First-principles data

Q: What does PBE give for ordered Hf0.25Zr0.75O2 [Pmm2]?
A: The lattice parameter along the a axis is 3.617 Å, the length of lattice vector b is 7.233 Å, the lattice parameter c is 5.278 Å, the density is 6.976 g/cm3 and the nearest-neighbor distance averaged over all atoms is 2.075 Å.

Task: estimate the PBEsol result for Au2Ni2Pd2InGe [P3m1] (at 3 GPa).
Answer: lattice parameter along the a axis 2.876 Å, lattice parameter c 33.42 Å, density 12.64 g/cm3, nearest-neighbor distance averaged over all atoms 2.570 Å, shortest Pd–neighbor distance in the first coordination shell 2.572 Å and maximum first-shell Pd–neighbour separation r_max 2.876 Å

Q: What does PBE give for ordered InP0.8As0.2 [Imm2]?
A: The lattice parameter along the a axis is 4.248 Å, the length of lattice vector b is 21.23 Å, the lattice parameter c is 5.999 Å, the density is 4.745 g/cm3 and the nearest-neighbor distance averaged over all atoms is 2.588 Å.

Task: estimate the PBE result for HfGeTi2O8 [P422].
Answer: lattice parameter along the a axis 5.000 Å, lattice parameter c 4.871 Å, density 6.475 g/cm3 and nearest-neighbor distance averaged over all atoms 1.931 Å

Q: What does r2SCAN+D3(BJ) give for ordered WS0.75Se1.25 [P3m1]?
A: The lattice parameter along the a axis is 3.248 Å, the lattice parameter c is 25.66 Å, the density is 8.688 g/cm3, the nearest-neighbor distance averaged over all atoms is 2.479 Å, the shortest W–neighbor distance in the first coordination shell is 2.415 Å and the maximum first-shell W–neighbour separation r_max is 2.527 Å.

Task: estimate the PBE result for a 2D sheet of Sb2Se2Te.
Answer: lattice parameter along the a axis 4.141 Å, nearest-neighbor distance averaged over all atoms 2.925 Å and height difference Δz between the highest and lowest atoms 6.991 Å

Q: What does PBEsol give for NiCoB2 [P2_1/m] (-1% axial strain in the [100] direction)?
A: The lattice parameter along the a axis is 3.842 Å, the length of lattice vector b is 2.972 Å, the lattice parameter c is 5.378 Å, the density is 7.532 g/cm3, the nearest-neighbor distance averaged over all atoms is 1.931 Å and the shortest Co–neighbor distance in the first coordination shell is 2.071 Å.

Q: What does PBE give for RuCo5Ni [Cm] (+1.2% axial strain in the [010] direction)?
A: The lattice parameter along the a axis is 8.379 Å, the length of lattice vector b is 2.559 Å, the lattice parameter c is 7.487 Å, the density is 9.439 g/cm3, the nearest-neighbor distance averaged over all atoms is 2.487 Å and the shortest Ni–neighbor distance in the first coordination shell is 2.479 Å.